DFT results

When monoclinic Sc3B4C in C2/m is calculated with DFT-r2SCAN, the energy above the lowest-energy combination of other phases is 39 meV atom⁻¹.
We ran r2SCAN+U+rVV10 on trigonal Cu3FeGaRh3O9 in P3m1 and found that its energy above the lowest-energy combination of other phases is 25 meV atom⁻¹.
We ran DFT-r2SCAN on Fe3Rh4In in P4/mmm and found that its energy above the lowest-energy combination of other phases is 18 meV atom⁻¹ and its DOS(EF) is 0.63 per eV per atom.
We ran DFT-r2SCAN on rhombohedral ScMgNi5 in R3m and found that its energy above the lowest-energy combination of other phases is 11 meV atom⁻¹ and its DOS(EF) is 0.69 per eV per atom.